Simulation summary

| Crystal | Space group | Functional | Result |
|---|---|---|---|
| skutterudite Co₄LaSb₁₂ | - | r2SCAN | total magnetic moment per atom 0.2 μB per atom |
| Cu₂MoPd₃ | P4/mmm | r2SCAN | unscreened Drude plasma energy 5.58 eV; smallest eigenvalue of the unscreened plasma frequency tensor 5.03 eV; −ε_1/ε_2 at 633 nm 0.18; fraction of incident sunlight absorbed by an opaque specimen 32 %; visible transmittance T_vis at a film thickness of 10 nm 16 %; width of the energy range where the principal components of Re ε differ in sign 0.00 eV |